Computed values

DFT (r2SCAN) run on indium aluminum arsenide In2AlAs3 in Pm, No. 6 finished: lattice constant a = 7.303 Å, lattice constant b = 4.213 Å, lattice constant c = 10.31 Å
r2SCAN+rVV10 run on scandium nickel silicide Sc2Ni3Si in P6_3/mmc, No. 194, (10-10) face, 8.6 Å thin film finished: density of states within about 0.2 eV of the Fermi level = 0.738 states/eV per atom
MS-PBEl run on manganese iron arsenide MnFeAs in F-43m, No. 216, (1 1 0) face, 7.7 Å thin film (remark: doubtful) finished: calculated band gap = 0.00 eV
rev-vdW-DF2 run on ThBrCl in P2_1/m, No. 11 (remark: doubtful) finished: density of states within about 0.2 eV of the Fermi level = 0.466 states/eV per atom
DD-r2SCANH run on KNbO3 (potassium metaniobate) in Amm2, No. 38 finished: calculated widest gap near the Fermi level = 3.920 eV, calculated gap between filled and empty levels = 3.920 eV
r2SCAN+D3(BJ) run on Hf2Ti2Se7Te in Pm, No. 6, isolated sheet, 2-layer finished: cleavage energy = 0.39 J/m²
DFT (r2SCAN) run on ordered Sn0.0625Ge0.125Si0.8125 in Cm, No. 8, neutral silicon-on-germanium antisite defect (next to 1 Ge, 2 Si and 1 Sn), 32-atom cell, μi = μi(pure element) (remark: doubtful: it includes the strain energy of another functional's geometry) finished: defect formation energy = -0.01 eV
PET-OMAD-S (machine-learned potential) run on Mg-Pd-Zn compound MgPd5Zn2 in I4/mmm, No. 139 finished: energy of formation = -0.56 eV per atom
DFT-PBEsol run on alpha-gallium sesquioxide in R-3c, No. 167, substitutional palladium impurity at the gallium site, 1/16 substitution finished: substitution energy = 4.71 eV
DFT (r2SCAN) run on W3Se2Te4 in P3m1, Ta substituting for W (site 2 of 3), 1 in 12 (remark: doubtful) finished: net spin moment of the cell = 0.333 μB, largest spin moment on one atom = 0.040 μB
hybrid DFT (HSE06) run on La2TiZnBi2O2 in P-4m2, No. 115 finished: density of states within about 0.4 eV of the Fermi level = 0.446 states/eV per atom
OFR2 run on La8As5S3 in R-3m, No. 166, neutral interstitial lanthanum, 32-atom cell, μi = μi(pure element) (remark: doubtful: it includes the strain energy of another functional's geometry) finished: defect formation energy = 3.44 eV